Calculated properties

Within PBEsol on r2SCAN+rVV10 geometries, perovskite-type LaLuO₃ (biaxially strained (110) film, ε = -2%, Pnma structure, pseudocubic axes apc ≤ bpc) (remark: not checked against measurements) is found to have a mean Born effective charge Z*aa of O of -2.72 e, a mean O BEC along b of -2.72 e and an average Born effective charge of O along the c axis of -2.54 e.
The band of the bend of CH bonded to two C and Zr (mixed with the C-C stretch of CH bonded to two C and Zr; the 4th highest in wavenumber of 6 such; 2 modes per cell) at the reacting site after the step O-SiMe3* + ZrCp(NMe2)3 → O-Zr(C5H5)(NMe2)2* + SiMe3(NMe2) (earlier: SiMe3(NMe2) binds at O-H and loses NMe2 as HNMe2) on Q³ α-cristobalite SiO₂(101) surface (4.9 SiOH nm⁻²) (computational cell 1.6 nm² in area) was studied in r2SCAN+rVV10 (remark: such values missed their lab check in r2SCAN+rVV10; the product may have lower forms), where its harmonic wavenumber of the lowest mode in the band equals 1031 cm-1 and its harmonic wave number of the uppermost mode in the band equals 1047 cm-1.
Within HSE06-D3(BJ)//r2SCAN+rVV10 with a ωB97M-V cluster correction, the etch step (*Si)2(*SiH)Si• + HCl(g) → (*Si)2(*SiH)SiCl + H(g) (the dangling bond taking Cl from HCl) on Si(100)-(2×1), with one H on each dimer atom (1.18 nm² cell) (remark: r2SCAN+rVV10 missed its lab check on barriers; semilocal DFT tends to lower or remove radicals' barriers) is found to have a reaction barrier measured from the adsorbed initial state of 0.97 eV, a transition-state energy relative to the separated reactants of 0.80 eV, a reverse barrier from the adsorbed products of 0.53 eV and a ΔE_overall (maximum of later-state minus earlier-state energy, incl. desorption) of 0.97 eV.
Within optB88-vdW//rev-vdW-DF2, the splitting of surface-bound WCl into surface-bound W and Cl on (112)-oriented, Si-terminated tetragonal WSi₂ predosed with iodine to a surface density of 4.8 atoms/nm² (slab area 1.24 × 10⁻¹⁴ cm² per cell) (remark: the same calculation in rev-vdW-DF2 missed its lab check on clean surfaces' barriers; the surface itself rearranges; the layer rearranges into a higher form than its reference, and a lower one may exist; the saddle has no imaginary mode on a rigid slab) is found to have a reverse activation barrier from the separately adsorbed products of 0.27 eV.